Calculated properties

v2-sregTM predicts that TiPt2SSe5 (space group P3m1) (+2% biaxial strain in the (0001) plane) has a density of states within about 0.2 eV of the Fermi energy of 0.212 states/eV per atom.
DFT (r2SCAN) predicts that cubic perovskite strontium nickelate (remark: doubtful) has a density of states within about 0.2 eV of the Fermi energy of 0.862 states/eV per atom and a highest spin moment of any atom of 0.932 μ_B.
MS0 predicts that CoCu2Al4 (space group C2/m) has a density of states within about 0.2 eV of the Fermi energy of 0.409 states/eV per atom.
hybrid DFT (HSE06) gives purple plague (AuAl2) (ε_biax = -1% in the (111) plane) a density of states within about 0.2 eV of the Fermi energy of 0.258 states/eV per atom and an average electron speed at the Fermi level of 12.64 10⁵ m/s.
r²SCAN+rVV10 predicts that rhombohedral B2Ga2N3P (space group R3m) has a density of states within about 0.2 eV of the Fermi energy of 0.156 states/eV per atom.
DFT (r2SCAN) gives LaZnGa3 (space group I-4m2) (+3.6% shear strain between [100] and [001]) a density of states within about 0.2 eV of the Fermi energy of 0.222 states/eV per atom, a strain energy Es of 1.901 meV/atom and a shear stress of 1.363 GPa.
DFT (PBEsol) gives orthorhombic iron tetraboride (ε_biax = +3% in the (001) plane) a density of states within about 0.2 eV of the Fermi energy of 0.414 states/eV per atom, a strain energy Es of 23.36 meV/atom and a mean in-plane stress (negative in compression) of 17.33 GPa.
DFT (PBEsol) predicts that tetragonal V5CoPb2 intermetallic (space group P-4m2) (remark: doubtful: the average over energy may be far from the value at the Fermi level itself, and can even change the other way) has a density of states within about 0.2 eV of the Fermi energy of 0.932 states/eV per atom.